Computed values

In2BiSb [P-4m2]
functional: RPA@r2SCAN
enthalpy of mixing ΔH_mix from the F4̄3m end members InSb and InBi: 9.405 meV per atom